LAK on r2SCAN geometries predicts that the 102 O atoms in amorphous In-Ga-Zn oxide (In:Ga:Zn = 3:2:1) (defect-free, quenched sample 4) (remark: such values missed their lab check; a learned potential made the glass) has an all-site mean magnitude of C_Q (e²qQ/h) for ¹⁷O of 3.50 MHz, an average absolute nuclear quadrupole coupling constant (C_Q) of ¹⁷O for the 46 sites with 3-fold metal coordination of 4.47 MHz and an average absolute nuclear quadrupole coupling constant (C_Q) of ¹⁷O for the 55 sites with 4-fold metal coordination of 2.70 MHz. PBEsol ΔSCF on r2SCAN+rVV10 geometries gives an O atom (in C2H3O; bonded to C, and to 3 Ti of the surface) of reacted acetic acid (split into C2H3O (on Ti) and OH (on Ti)) on bare Ti(0001) (coverage 0.84 per nm²) (remark: its lab check passed, but had no case like this; other products may be lower) an O 1s core-level binding energy relative to EF (calibrated against one experimental peak) of 532.38 eV. transition-state theory with Eckart tunneling on ωB97M-V//ωB97X-D3(BJ) predicts that F + Ga(C2H5)3 → HF + Ga(CH3CH)(C2H5)2 (abstraction, gas phase) (remark: in ωB97M-V at 300 °C it's limited by collisions, so only an upper bound; overstated, as the saddle lies below the reactants; the pair may be trapped as a complex) has a log₁₀ reaction probability per collision (100 °C, high-pressure limit) of 0.0, a log₁₀ reaction probability per collision (200 °C, high-pressure limit) of 0.0, a log₁₀ reaction probability per collision (300 °C, high-pressure limit) of 0.0 and a log₁₀ reaction probability per collision (400 °C, high-pressure limit) of 0.0. r2SCAN-D4/SMD//B3LYP-D4 gives water-induced Ge–Si bond scission in aqueous Ge(SiH3)(OH)F-SiH3 (a molecular model of SiGe) (microsolvated by 3 additional waters, in pure water, associative channel) (remark: this method missed its lab check; ωB97M-V's barriers for Ge and SiGe are far above those from measured etch rates) a ΔG‡(25 °C, largest rise from reactants or any earlier minimum) of 148.2 kJ/mol and a common logarithm of the transition-state theory (TST) rate per bond per second in pure water at 25 °C of -13.2. LDA gives polar orthorhombic Hf0.5Zr0.5O2 (space group 29) with cation-site Er at 6.25% and compensating O vacancies on 1.56% of the O sublattice ((111)-oriented film at -2% epitaxial strain, biaxial, one Hf15Zr15Er2O63 special quasirandom structure, uniform switching through the Pbcm phase, oxygen ions passing through the cation planes) (remark: not checked against measurements) an energy barrier to polarisation reversal, ΔEb of 134.0 meV per formula unit, a ΔE between final and initial polarization states, E_final − E_initial, with dopants kept on their original sites of 9.1 meV per formula unit and a Ps along c (ΔP/2) of 65.5 μC cm⁻². r2SCAN gives an O atom (bonded to 3 Ga; 3.74 Å from the defect) at interstitial H (charge -1; as a hydroxyl; nearest metals Zn at 2.3 Å, Ga at 2.4 Å, Zn at 2.9 Å, Ga at 2.9 Å and Ga at 3.1 Å) in non-crystalline Ga-Zn oxide of metal composition Ga:Zn = 2:1 (remark: such values missed their lab check; a learned potential made the glass; metals trap two of the electrons; includes a lasting rearrangement of the glass) a nuclear quadrupole coupling constant C_Q of ¹⁷O of 5.33 MHz and a η (EFG) of 0.56. HSE06 predicts that Co on Zr's site in monoclinic ZrO2 (P21/c) (charge +2, spin 5/2, about C1 symmetry, nucleus: Zr with 7 O at 2.02 to 2.28 Å, 3.93 Å from the atom with the most spin) (remark: hardly checked against measurements for such a metal; a lower, rearranged state exists; the ground state is unsure; the isotropic part is numerically unsure by about 3 MHz; the isotropic part lacks core polarization) has an isotropic hyperfine parameter a for zirconium-91 of 4.05 MHz. optB88-vdW on rev-vdW-DF2 geometries predicts that an ordered monolayer of the thiol C10H5F17S (R-SH → RS* + ½ H2, R = 1H,1H,2H,2H-perfluorodecyl) on bare Nb(110) (2.61 molecules per nm², 1 per cell) (remark: this kind of calculation missed its lab check; such changes were mostly too negative; noisy by about 0.05 eV) has a work function change upon coating of -0.91 eV.